DFT results

1. hexagonal GaN, complex of a beryllium-on-gallium substitution and a fluorine-on-nitrogen substitution, charge +1, Cs symmetry, local vibrational mode: the 3rd highest of 5, in a phonon gap: r2SCAN meta-GGA mode kinetic energy fraction on N at 1.70 Å from the defect Be atom (higher value of 2 such neighbors) 0.28, proportion of the vibrational mode's kinetic energy localised on the beryllium of the defect 0.24, mode kinetic energy fraction on N at 1.70 Å from the defect Be atom (lower value of 2 such neighbors) 0.23, fraction of the mode's kinetic energy on one N atom 1.71 Å from the defect Be atom 0.04, tilt of the defect Be atom's oscillation direction away from the c-axis 86 degrees
2. alpha-Al2O3 in #167, complex of a carbon-on-aluminum substitution and a magnesium-on-aluminum substitution, charge -1, C1 symmetry, local vibrational mode: the 2nd highest of 2: r2SCAN meta-GGA proportion of the vibrational mode's kinetic energy localised on the carbon of the defect 0.68, fraction of the mode's kinetic energy on one O atom 1.41 Å from the defect C atom 0.08, fraction of the mode's kinetic energy on one O atom 1.42 Å from the defect C atom 0.08, fraction of the mode's kinetic energy on one O atom 1.37 Å from the defect C atom 0.03, tilt of the defect C atom's oscillation direction away from the c-axis 89 degrees
3. zinc-blende GaAs in #216, complex of a gallium antisite on the arsenic site and a nitrogen-on-arsenic substitution, charge -2, Cs symmetry, local vibrational mode: the 2nd highest of 3: r2SCAN meta-GGA proportion of the vibrational mode's kinetic energy localised on the nitrogen of the defect 0.94, vibration angle of the defect's N atom from a ⟨110⟩ direction 0 degrees
4. cubic Sc2O3 in Ia-3, N on O's site next to a vacancy of Sc, charge -3, C1 symmetry, local vibrational mode: the only one found about its light atoms, mainly a stretch of Sc-N: r2SCAN meta-GGA (remark: the defect has a further local mode, which wasn't calculated; may lie within the host's longitudinal optical band) proportion of the vibrational mode's kinetic energy localised on the nitrogen of the defect 0.30, fraction of the mode's kinetic energy on a nearby O atom (larger contribution of 2 such atoms) 0.07, mode kinetic energy fraction on the smaller contributor of 2 nearby O atoms 0.07, fractional contribution to the mode kinetic energy from a Sc neighbour 2.06 Å away from the N of the defect 0.04, vibration angle of the defect's N atom from a ⟨111⟩ direction 25 degrees